According to HSE06, Na3Cu(NO3)(P2O7)·3H2O (space group P2_1/m) has an electronic permittivity of 2.29, a refractive index of 1.51, a birefringence of 0.059, a reflectance below the gap of 0.042 and an electronic polarisability of 20.1 Å³ per formula unit. At the r2SCAN level, MgCaSe2 (space group R-3m) (at 300 kelvin) shows a cubic forces at classical thermal displacements percent of harmonic of 20, a four phonon percent of heat carrying phonons scattering of 12 and a tunnelling percent of conductivity of 3.